- Cu interstitial in a-W<sub>4</sub>N, relaxed from the largest voids, site-averaged: r²SCAN (remark: not checked against measurements; a learned potential made the glass; the glass settled further at some sites) solution energy (against bulk Cu) 1.21 eV
- IrO<sub>2</sub> [P4<sub>2</sub>/mnm, #136], copper on the iridium site (Cu<sub>Ir</sub>), rich limits from the elemental reference phases or the onset of spontaneous vacancy formation, neglecting secondary compound phases: optB86b-vdW on r2SCAN geometries (remark: not checked against measurements; a structure wasn't relaxed in its final electronic state) solution energy (Ir-rich, Cu from bulk Cu) 0.88 eV, solution energy (O-rich, Cu from bulk Cu) -1.96 eV
- Rh [Fm-3m], interstitial C, most stable site, C next to 6 Rh, C taken from diamond: PBEsol on rescaled r2SCAN geometries (remark: the same calculation in r2SCAN missed its lab check on heats of solution) solution energy (without zero-point energy) 0.96 eV
- added Sc atom in a-SiCN:H (H content 39 at.%), defect charge +2, E<sub>F</sub> at mid-gap, mean over cells (lowest-energy site in each): DD-PBE0 on r2SCAN geometries (remark: not checked against measurements; the glass is a bond-switching model; the glass settled further in some cells) solution energy (against a free Sc atom) -2.39 eV
- porous organosilicate glass (SiCOH) with two methyl groups to three Si (modelled as Si27C18O45H54), one CO2 molecule, at one cell's lowest site, centred 2.5 Å from the nearest atom of the undisturbed glass, closest contact C to H 2.78 Å: r2SCAN+rVV10 (remark: not checked against measurements; the glass is a bond-switching model) solution energy (from the free gas, negative if bound) -0.38 eV, zero-point correction to the solution energy 0.02 eV
- non-crystalline SiCN hydrogenated to 39 at.% H (cell formula Si<sub>36</sub>N<sub>22</sub>C<sub>28</sub>H<sub>54</sub>), one H2O molecule, lowest-energy solute site in one amorphous cell, centred 2.08 Å from the nearest atom of the solute-free host, minimum solute–host separation r(H–H) = 1.69 Å: r2SCAN+rVV10 (remark: not checked against measurements; the glass is a bond-switching model; for the intact gas, which may also react with the glass) solution energy (from the free gas, negative if bound) -0.47 eV, zero-point correction to the solution energy 0.06 eV
- interstitial Ru impurity in carbon-doped silicon oxide (SiCOH) with 2 CH3 per 3 Si, defect charge +1, E<sub>F</sub> at mid-gap, mean over cells (lowest-energy site in each): PBEsol on r2SCAN geometries (remark: not checked against measurements; the glass is a bond-switching model) solution energy (against bulk Ru) 6.14 eV, solution energy (against a free Ru atom) -1.63 eV
- Zr interstitial in a-WN, relaxed from the largest voids, site-averaged: r²SCAN (remark: not checked against measurements; a learned potential made the glass) solution energy (against bulk Zr) -2.50 eV
- AlCo [Pm-3m, #221], one O atom captured by the Al monovacancy, O coordinated by 1 Co and 4 Al, one Co displaced from its own site onto the Al sublattice, vacancy formation energy included, O referenced to O<sub>2</sub> gas and removed Al to elemental Al: RPBE on rescaled r2SCAN geometries (remark: not checked against measurements; run without spin, though r2SCAN would give the crystal moments; run without spin, though it lies lower with spin) solution energy (without zero-point energy) 1.39 eV, solution energy (with zero-point energy from r2SCAN) 1.42 eV
- an extra Sb atom in amorphous Si3N4, charge 0, mean over cells' lowest sites: HSE06 on r2SCAN geometries (remark: not checked against measurements; a learned potential made the glass; the guest binds to a flaw of the glass in some cells) solution energy (against a free Sb atom) 0.98 eV
- extra Al atom in OSG (SiCOH) with a CH3:Si ratio of 1:3, total cell charge 0, mean over cells of the lowest-energy site: PBEsol on r2SCAN geometries (remark: not checked against measurements; the glass is a bond-switching model) solution energy (against bulk Al) 2.29 eV, solution energy (against a free Al atom) -1.52 eV
- AlTiN<sub>2</sub> [I4<sub>1</sub>/amd, #141], one H atom captured by the N monovacancy, H next to 3 Ti and 3 Al, including the vacancy's formation, H taken from H2 gas, removed N referred to the pure element: r²SCAN (remark: not checked against measurements) solution energy (without zero-point energy) 4.18 eV, solution energy (with zero-point energy) 4.21 eV
- an extra Ru atom in silicon-rich hydrogenated amorphous silicon nitride (SiN:H) with 13% H, charge -1, Fermi level at mid-gap, mean over cells' lowest sites: DD-PBE0 on r2SCAN geometries (remark: not checked against measurements; the glass is a bond-switching model) solution energy (against a free Ru atom) -3.93 eV
- interstitial Mg atom in sp²-bonded a-BN, defect charge +2, E<sub>F</sub> at mid-gap, mean over cells (lowest-energy site in each): r²SCAN (remark: not checked against measurements; the glass is a bond-switching model; the glass settled further in some cells) solution energy (against bulk Mg) -0.16 eV, solution energy (against a free Mg atom) -1.87 eV
- an extra Zn atom in organosilicate glass (SiCOH) with one methyl group to three Si, charge +2, Fermi level at mid-gap, mean over cells' lowest sites: r²SCAN (remark: not checked against measurements; the glass is a bond-switching model) solution energy (against bulk Zn) 3.50 eV, solution energy (against a free Zn atom) 2.02 eV
- Ti<sub>2</sub>CN [I4<sub>1</sub>/amd, #141], one H atom captured by the N monovacancy, hydrogen absorbed from gaseous H<sub>2</sub> at a site bordered by 6 Ti, counting the cost of creating the vacancy by moving one N to its elemental phase: r2SCAN+rVV10 on rescaled r2SCAN geometries (remark: not checked against measurements) solution energy (without zero-point energy) 2.59 eV, solution energy (with zero-point energy from r2SCAN) 2.61 eV